Computed values

| Crystal | System | Theory | Remark | Result |
|---|---|---|---|---|
| gas-phase reaction SiI3OCH(CH2N(CH3)2)(CH3) → SiI3OCH(CH2NCH3)(CH3) + CH3 | - | r2SCAN-D4//PBE0-D3(BJ) | not checked against measurements; a species has a lower, rearranged form | enthalpy change for the reaction at 298 K 258.3 kJ/mol |
| gas-phase reaction Ta(OEt)5 + NH3 → Ta(NH2)(OEt)4 + EtOH | - | PBE0-D3(BJ) | not checked against measurements | ΔH(298 K) of reaction 46.7 kJ/mol; ΔS of reaction at T = 298 K and p = 1 bar 29 J/(mol K) |
| gas-phase reaction Sc(Me-amd)3 → Sc(Me-amd)2(CH3) + CH3NCNCH3 | Me-amd: N,N'-dimethylacetamidinate | r2SCAN+rVV10//PBE0-D3(BJ) | not checked against measurements | enthalpy change for the reaction at 298 K 270.0 kJ/mol |
| gas-phase reaction AlH2F → AlH2 + F | - | CCSD(T)//PBE0-D3(BJ) | not checked against measurements | enthalpy change for the reaction at 298 K 663.0 kJ/mol |